At the hybrid DFT (HSE06) level, V_O near the interfaces of SiO<sub>2</sub> on polar-terminated Al<sub>0.25</sub>Ga<sub>0.75</sub>N (4.7 Å into the amorphous SiO2 from interface 2, the N face, (000-1), of Al0.25Ga0.75N against SiO2, at a site bonded to 2 Si) (remark: one site in one model; a metastable level; its rebonding leaves an atom further out short of a bond; this method missed its lab check) shows an ε(+1/0) − E<sub>VBM</sub>, a-SiO<sub>2</sub> of 1.52 eV and a (+1/0) charge transition level below the CBM of amorphous SiO<sub>2</sub> of 5.95 eV.
At the hybrid DFT (HSE06) level, interstitial O near the interface of amorphous La2O3 on amorphous SiO2 (4.4 Å into the amorphous La2O3 from interface 1, bonded to 2 La + 1 Si at charge +2, bonded to 2 La + 1 Si at charge -2) (remark: one site in one model; a metastable level; includes a wider rearrangement of the stack; the defect moves or rebonds away from this site; not converged with the cell's size; its depth differs with its charge; this method missed its lab check) shows an ε(+1/0) − E<sub>VBM</sub>, a-SiO<sub>2</sub> of 2.79 eV and a (+1/0) charge transition level below the CBM of amorphous SiO<sub>2</sub> of 4.68 eV.
According to hybrid DFT (HSE06), an O vacancy near the interface of orthorhombic HfO2(100) on amorphous SiO2 (3.3 Å into the amorphous SiO2 from interface 2, at a site bonded to 2 Si) (remark: one site in one model; a metastable level; this method missed its lab check) has an ε(+1/0) − E<sub>VBM</sub>, a-SiO<sub>2</sub> of 1.31 eV and a (+1/0) charge transition level below the CBM of amorphous SiO<sub>2</sub> of 6.16 eV.
According to hybrid DFT (HSE06), interstitial hydrogen close to the interface of SiO<sub>2</sub> with the (001) face of silicon (model 2) (3.9 Å into the amorphous SiO2 from interface 1, bonded to 1 H at charge +1, bonded to 1 H at charge -1) (remark: one site in one model; its rebonding leaves an atom further out short of a bond; the defect moves or rebonds away from this site; this method missed its lab check) has an ε(0/-1) − E<sub>VBM</sub>, a-SiO<sub>2</sub> of 4.67 eV and a (0/-1) charge transition level below the CBM of amorphous SiO<sub>2</sub> of 2.81 eV.